DFT results

SOGGA11 predicts that a P_N center in N4YZr4 (I4/m, #87) (substituted fraction x = 1/16) (remark: doubtful: it includes the strain energy of another functional's geometry) has a substitution energy of 2.08 eV.

DFT-r2SCAN gives W substituting for Hg in zinc-blende HgSe (F-43m) (1 in 16) a substitution energy of 2.28 eV.